Computed values

tetragonal FeTe2Zn in P-4m2, uniaxial strain ε = +1.2% along [110] by rev-vdW-DF2 (remark: doubtful) -> density of states N(E) averaged over approximately EF ± 0.4 eV 0.807 states/eV per atom
monoclinic Mo3STe7W in Pm, applied [010]–[001] shear of +6.75% by LAK -> density of states N(E) averaged over approximately EF ± 0.4 eV 0.254 states/eV per atom
magnetite (Fe3O4), (001) biaxial strain, ε∥ = +2.4%, ε⊥ = 0 by PBE (remark: not the ground state; doubtful) -> density of states N(E) averaged over approximately EF ± 0.4 eV 0.873 states/eV per atom, spin polarisation of the electronic states near the Fermi level -43.55 %
Nb3MoS5Se3 in Cm by PBE+D3(BJ) (remark: doubtful) -> density of states N(E) averaged over approximately EF ± 0.4 eV 0.592 states/eV per atom
tetragonal Ag2NiPtRu4 in P4/mmm, at the lattice parameters of NiPtAg2Cu4 by PBE -> density of states N(E) averaged over approximately EF ± 0.4 eV 1.274 states/eV per atom
orthorhombic Ga8Y3 in Immm, at the lattice parameters of Ca3Ga8 by r²SCAN -> density of states N(E) averaged over approximately EF ± 0.4 eV 0.290 states/eV per atom
B13N2 in R-3m, at 16 GPa by PBEsol -> density of states N(E) averaged over approximately EF ± 0.4 eV 0.171 states/eV per atom
monoclinic Ge11Sn in Cm by RPBE (remark: doubtful) -> density of states N(E) averaged over approximately EF ± 0.4 eV 0.064 states/eV per atom
orthorhombic InMg14Zn in Amm2 by PBE -> density of states N(E) averaged over approximately EF ± 0.4 eV 0.379 states/eV per atom
orthorhombic Al8Cu6IrRu in Cmmm, +1% strain along the [100] axis, no transverse cell relaxation by PBE -> density of states N(E) averaged over approximately EF ± 0.4 eV 0.305 states/eV per atom, strain energy 0.760 meV atom⁻¹, tension-positive uniaxial stress 1.805 GPa
monoclinic Ge3N2P2 in Pm by PBE -> density of states N(E) averaged over approximately EF ± 0.4 eV 0.124 states/eV per atom
trigonal AsB3Ga3N5 in P3m1 by r2SCAN+rVV10 -> density of states N(E) averaged over approximately EF ± 0.4 eV 0.098 states/eV per atom
hexagonal N2TaTi in P-6, +1.5% (0001) biaxial strain by PBEsol -> density of states N(E) averaged over approximately EF ± 0.4 eV 0.369 states/eV per atom, strain energy 9.067 meV atom⁻¹, mean in-plane normal stress in the tension-positive convention 8.800 GPa
rhombohedral Cr7W6 in R-3m, -1.5% (0001) biaxial strain by SCAN (remark: doubtful: the average over energy may be far from the value at the Fermi level itself, and can even change the other way) -> density of states N(E) averaged over approximately EF ± 0.4 eV 0.958 states/eV per atom
orthorhombic CuIrMn2 in Pmmm, uniaxial strain ε = -1.2% along [100] by PBE -> density of states N(E) averaged over approximately EF ± 0.4 eV 0.712 states/eV per atom, highest spin magnetic moment among all atomic sites 2.957 μ_B, strain energy 1.631 meV atom⁻¹, tension-positive uniaxial stress -3.049 GPa
orthorhombic Co2Ge in Pnma by vdW-DF2 -> density of states N(E) averaged over approximately EF ± 0.4 eV 0.983 states/eV per atom, spin polarisation of the electronic states near the Fermi level -23.96 %, highest spin magnetic moment among all atomic sites 0.652 μ_B
Hf6C5 in C2/m, +1.6% biaxial strain in the (001) plane by LDA -> density of states N(E) averaged over approximately EF ± 0.4 eV 0.236 states/eV per atom, strain energy 10.07 meV atom⁻¹, mean in-plane normal stress in the tension-positive convention 7.384 GPa
TaW3S8 in Pmm2 by r²SCAN -> density of states N(E) averaged over approximately EF ± 0.4 eV 0.230 states/eV per atom
trigonal C4Ge2Ta3Zr3 in P3m1 by LDA -> density of states N(E) averaged over approximately EF ± 0.4 eV 0.548 states/eV per atom
RuCo2NiSi8 in Cmmm by r²SCAN -> density of states N(E) averaged over approximately EF ± 0.4 eV 0.304 states/eV per atom
orthorhombic As6Ga5Sb in Pmm2 by revPBE+D3 -> density of states N(E) averaged over approximately EF ± 0.4 eV 0.183 states/eV per atom
tetragonal CrN2Ta in P4/mmm, NM calculation by PBE -> density of states N(E) averaged over approximately EF ± 0.4 eV 1.018 states/eV per atom, E − E(FM start) 501.1 meV per Cr atom
InMo6S8 Chevrel phase, -1.5% (0001) biaxial strain by RPBE (remark: doubtful) -> density of states N(E) averaged over approximately EF ± 0.4 eV 0.529 states/eV per atom
monoclinic Ge4Ni7PdSi4 in Pm by PBEsol -> density of states N(E) averaged over approximately EF ± 0.4 eV 0.315 states/eV per atom
W2CoPtP2 in Pmn21, -1.5% biaxial strain in the (001) plane by r²SCAN -> density of states N(E) averaged over approximately EF ± 0.4 eV 0.610 states/eV per atom
orthorhombic NaNiO2 in Cmcm, FM by r²SCAN (remark: doubtful: the average over energy may be far from the value at the Fermi level itself, and can even change the other way) -> density of states N(E) averaged over approximately EF ± 0.4 eV 0.156 states/eV per atom
monoclinic S8TiV2W in C2/m by PBE -> density of states N(E) averaged over approximately EF ± 0.4 eV 0.688 states/eV per atom, spin polarisation of the electronic states near the Fermi level 15.46 %, highest spin magnetic moment among all atomic sites 0.482 μ_B
tetragonal SeTl in I4/mcm by LDA (VWN) (remark: doubtful) -> density of states N(E) averaged over approximately EF ± 0.4 eV 0.255 states/eV per atom
monoclinic CCrNZr in Cm by PBEsol -> density of states N(E) averaged over approximately EF ± 0.4 eV 0.282 states/eV per atom, highest spin magnetic moment among all atomic sites 1.992 μ_B
tetragonal AgH2N in I-4, pressurized to 2 GPa by PBEsol -> density of states N(E) averaged over approximately EF ± 0.4 eV 0.037 states/eV per atom
Au2CuSn3 in P63/mcm by PBEsol -> density of states N(E) averaged over approximately EF ± 0.4 eV 0.356 states/eV per atom
monoclinic CN2Zr3 in C2/m, at the lattice parameters of Ti3CN2 by LAK -> density of states N(E) averaged over approximately EF ± 0.4 eV 0.211 states/eV per atom